Computed values

rhombohedral ZnGa2In in R-3m, rhombohedral; PET-MAD-S 1.6 (machine-learned potential); Voigt–Reuss–Hill shear modulus: 8.42 GPa; isotropic Young's modulus in the Voigt–Reuss–Hill (VRH) scheme: 23.96 GPa; elastic stiffness coefficient c11: 56.33 GPa; elastic stiffness coefficient c12: 44.94 GPa; elastic stiffness coefficient c13: 50.88 GPa; elastic stiffness coefficient c33: 78.95 GPa
SrPbO2 in Pmmn; DFT-r2SCAN; average volume per atom: 21.6 A^3/atom
trigonal Ta3TiC2P2 in P3m1, trigonal; WC; E_form: -0.95 eV/atom
beta-AuSe; optB88-vdW; theoretical bandgap energy: 0.00 eV [experiment: band gap = 0.6 eV (α, bulk)]
tetragonal Pt2FeCr in I-4m2, tetragonal; DFT-r2SCAN; crystal density: 14.52 g/cm^3; avg. NN distance r_NN: 2.687 Å; a-axis length: 3.800 Å; c lattice constant: 7.890 Å; mean distance d_avg of the 12 nearest atoms from the Cr site: 2.722 Å
rhombohedral AlScO3 in R-3, rhombohedral; DD-RSH-CAM; theoretical bandgap energy: 8.30 eV
cubic MnCo in Pm-3m, cubic; HSEsol; magnetic moment: 2.67 Bohr magnetons per atom
CdZn5S4Se2 in P3m1, +4.5% shear strain between [0001] and [11-20]; DFT-PBEsol; theoretical bandgap energy: 1.31 eV
cubic InCuAgSc in F-43m, cubic; DFT-PBEsol; lowest ω_opt(Γ) (< 0 if imaginary): 105.0 1/cm
tetragonal AlNi2Mg in P4/mmm, tetragonal; PBEsol+DMFT; largest screened d-shell local moment in the paramagnetic phase: 0.067 Bohr magnetons; largest instantaneous d-shell magnetic moment: 0.906 Bohr magnetons; mass enhancement m*/m: 1.214
orthorhombic Zn3MgSe3Te in Amm2, orthorhombic, under biaxial strain of +3% in the (001) plane; GAM; average volume per atom: 27.9 A^3/atom
NiAl3 in Pmmm; DFT-PBEsol (remark: doubtful); average Fermi velocity: 7.398 10⁵ m/s
tetragonal PtB in I4/mmm, tetragonal; BEEF-vdW; density of states N(E) averaged over approximately E_F ± 0.2 eV: 0.113 states/eV per atom; isotropically averaged Drude plasma energy: 3.503 eV; intraband plasma frequency ω_p (E ∥ ab): 3.944 eV; c-axis unscreened plasma energy: 2.390 eV; product of resistivity and electron mean free path, averaged over directions: 33.96 10⁻¹⁶ Ω m²; ab-plane ρ × λ: 28.29 10⁻¹⁶ Ω m²
cubic Ni4PtZr in F-43m, cubic, under 2.5 GPa; vdW-DF2 (remark: without LO-TO splitting); ω_max(Γ): 336 1/cm
orthorhombic BiLi4RbCsSb in Pmm2, orthorhombic, under 2 GPa; DFT-r2SCAN; theoretical bandgap energy: 1.11 eV
cubic Cr2WV in Fm-3m, cubic; DFT-PBEsol; density of states N(E) averaged over approximately E_F ± 0.2 eV: 0.557 states/eV per atom; average Fermi velocity: 5.185 10⁵ m/s; Voigt–Reuss–Hill shear modulus: 115.2 GPa; isotropic Young's modulus in the Voigt–Reuss–Hill (VRH) scheme: 302.9 GPa; elastic stiffness coefficient c11: 495.7 GPa; elastic stiffness coefficient c12: 161.7 GPa